DFT results

| Compound | Space group | Functional | Result |
|---|---|---|---|
| ScMoC2 | P63/mmc, No. 194 | r2SCAN | partial DOS of Sc 3d states at EF per eV and Sc atom 0.24; partial DOS of Mo 4d states at EF per eV and Mo atom 1.36; partial DOS of C 2p states at EF per eV and C atom 0.53 |
| ZnInCrSe4 | Imma, No. 74 | r2SCAN | spacing between the uppermost valence band and the next one of like spin 0.00 eV |
| Ca3Ga2N4 | C2/c, No. 15 | r2SCAN shifted to the HSE06 gap | refractive index n at 39° from [100] (λ = 589 nm) 2.37; n(589 nm) at 40° from c 2.42; refractive index n along [010] at λ = 589 nm 2.45 |
| Fe2PuCl8 | C2/m, No. 12 | r2SCAN+U+rVV10 shifted to the HSE06 gap | n(589 nm) at 43° from c 1.62; refractive index n along [010] at λ = 589 nm 1.82; refractive index n at 46° from [100] (λ = 589 nm) 1.98 |
| La4TiN5 | I4, No. 79 | r2SCAN | volume 16.8 Å³/atom |
| Tl3La2USe6 | C2/m, No. 12 | r2SCAN+rVV10 | maximum sphere-projected spin moment 2.62 Bohr magnetons |
| Fe3Ni3Al2 | Pmmm, No. 47 | r2SCAN | ε2^inter(0.5 eV) 56; ε2^inter(0.75 eV) 43; ε2^inter(1 eV) 34; ε2^inter(1.25 eV) 23; ε2^inter(1.5 eV) 19; ε2^inter(2 eV) 15 |
| Sr3Pd2Bi4 | C2/m | r2SCAN+rVV10 | colour parameter L* 75; a* 2; CIE b* -2; chroma (C*ab) 2 |
| LiHgRhF6 | P-31c | r2SCAN | calculated bandgap energy 1.90 eV |
| Fe6Co5Ir | Immm, No. 71 | r2SCAN | magnetization 2.33 T; spin polarization at the Fermi level -34 % |
| ZnInGaTe2Se2 | C2, No. 5 | r2SCAN+rVV10 | ratio of bulk to shear moduli (K/G) 1.83; longitudinal sound velocity vL 3.46 km s⁻¹; transverse sound velocity 1.95 km s⁻¹; average sound speed v_avg 2.17 km s⁻¹; Debye temperature θD 211 K; minimum lattice thermal conductivity 0.44 W/(m·K) |
| C20H12FeN8Pd | P-1, No. 2 | HSE06 | calculated Eg (direct) 2.88 eV; calculated Eg^SOC 2.87 eV |
| CsLi2BiI6 | R-3, No. 148 | HSE06 | calculated bandgap energy 3.68 eV |
| Mg2Rh4In2B | I4/mmm, No. 139 | r2SCAN | product of resistivity and electron mean free path along the least favourable axis 19.3 ×10⁻¹⁶ Ω m² |
| Ca2AgAu4Al3 | P-4m2, No. 115 | r2SCAN | partial DOS of Ca 3d states at EF per eV and Ca atom 0.40; partial DOS of Ag 4d states at EF per eV and Ag atom 0.053; partial DOS of Au 5d states at EF per eV and Au atom 0.091; partial DOS of Al 3p states at EF per eV and Al atom 0.62 |
| BaCa2Ag6 | P6/mmm, No. 191 | r2SCAN | colour parameter L* 83; a* 2; CIE b* 0.00; chroma (C*ab) 2 |